When the Te self-interstitial in zinc blende cadmium(II) telluride (charge 0) is calculated with r2SCAN, the Bader charge of Te (mean over 2 atoms 1.4 Å from the defect's centre) is -0.37 e, the Bader charge of Cd (mean over 2 atoms 3.0 Å from the defect's centre) is 0.62 e, the Bader charge of Cd (mean over 2 atoms 3.5 Å from the defect's centre) is 0.57 e, the Bader charge of Te (mean over 2 atoms 4.4 Å from the defect's centre) is -0.57 e, the Bader charge of Te (mean over 2 atoms 4.7 Å from the defect's centre) is -0.59 e and the Bader charge of Te (mean over 2 atoms 4.8 Å from the defect's centre) is -0.60 e.